Calculations on V2RuPd (space group P4/nmm) with r²SCAN yield a bulk modulus K of 204 GPa. Calculations on MnTcSi$_{14}$N$_{32}$ (space group P$\bar{1}$) with r²SCAN yield a bulk modulus K of 338 GPa. Calculations on Zr$_{13}$Nb$_{3}$N$_{16}$ (space group P$\bar{6}$m2) with r²SCAN yield a bulk modulus K of 269 GPa. With r2SCAN+rVV10, we obtain for Bi$_{6}$CuZr$_{6}$S$_{19}$Cl$_{5}$ (space group Pmn2$_{1}$) a bulk modulus K of 31 GPa.